First-principles data

## ordered Cs<sub>0.5</sub>K<sub>1.5</sub>H<sub>2</sub>SSe (P1)
MS-B86bl results
atomic volume: 30.3 Å^3/atom

## HfPtSi2 (Pmn21), (010) surface, 5.7 Å film
r2SCAN+rVV10 results
remark: doubtful
work function φ: 4.65 eV

## CaPd<sub>4</sub>In<sub>2</sub> (P4<sub>2</sub>/mnm), (100) slab, 3.9 Å film
HSE results
remark: doubtful: it includes the strain energy of another functional's geometry
surface energy per unit area: 1.16 J/m^2

## NaCl-type yttrium(III) phosphide
HSE results
density of states within about 0.4 eV of the Fermi energy: 0.048 states/eV per atom

## Cu<sub>3</sub>Ge (tricopper germanide) (P6<sub>3</sub>/mmc), (10-10) slab, 13.6 Å film
r²SCAN results
surface energy per unit area: 1.11 J/m^2

## Hf<sub>2</sub>S (dihafnium sulfide) (P6<sub>3</sub>/mmc)
HSE12s results
density of states within about 0.4 eV of the Fermi energy: 0.369 states/eV per atom

## GeRhTe<sub>3</sub>, neutral rhodium-site vacancy in a sheet, 30-atom cell
r2SCAN+D3(BJ)-ATM results
remark: doubtful: a missing or small moment may come from starting with too little spin, or none
work function φ: 5.13 eV

## Lu2PbCl2 (R-3m), sheet, 1 layer
rVV10 results
density of states within about 0.2 eV of the Fermi energy: 0.247 states/eV per atom

## CoPt<sub>3</sub>Se<sub>8</sub> (R-3m), nanosheet, 2 layers
r2SCAN+rVV10 results
work function φ: 5.76 eV

## NbW<sub>2</sub>Pt<sub>2</sub>Si<sub>6</sub> (Cm)
PET-OMAD-S (machine-learned potential) results
Hill-averaged shear modulus G<sub>H</sub>: 75.52 GPa
Young's modulus E in the Hill approximation: 200.9 GPa
frequency of the highest optical mode at Γ in the computed cell: 395.9 1/cm
Poisson's ratio from the Hill-averaged bulk and shear moduli: 0.330
isotropic aggregate V<sub>P</sub>: 5.263 km/s
aggregate shear-wave velocity V<sub>S</sub>: 2.651 km/s

## Zn2Al3 (P-3m1), (11-20) surface, 9.8 Å film
rMS-RPBEl results
remark: doubtful: it includes the strain energy of another functional's geometry
surface energy per unit area: 0.91 J/m^2

## Ba3Cu4P4 (P-3m1), Zr substituting for Ba (site 2 of 2), 1 in 9
HSE results
density of states within about 0.4 eV of the Fermi energy: 0.273 states/eV per atom

## ordered Mg<sub>0.25</sub>Cd<sub>0.75</sub>S<sub>0.25</sub>Te<sub>0.75</sub> (P3m1), chlorine-for-sulfur substitution, 1 in 4
r²SCAN results
lattice parameter a: 4.550 angstrom
unit-cell parameter c: 14.66 angstrom
average nearest-neighbor distance at the 4-coordinate dopant site: 3.014 angstrom
ΔV/V (per-atom volumes): 3.002 %

## RuPt4NiGe4 (Amm2), neutral Ge vacancy (next to 1 Ni and 6 Pt), 30-atom cell
vdW-DF2 results
density of states within about 0.4 eV of the Fermi energy: 0.469 states/eV per atom

## HfGeO4 (P-421m), Sb substituting for Ge, 1 in 4
r²SCAN results
substitution energy E<sub>sub</sub>: 2.02 eV

## SrMgZn<sub>2</sub>F<sub>8</sub> (Cmmm), (100) slab, 10.1 Å film
r²SCAN results
surface energy per unit area: 0.69 J/m^2